Computed values

Q: What does r2SCAN give for Eu2Pt2In intermetallic in C2/c?
A: The ρλ along the worst axis is 39.1 ×10⁻¹⁶ Ω m² and the charge-current spin polarization Pj is -4 %.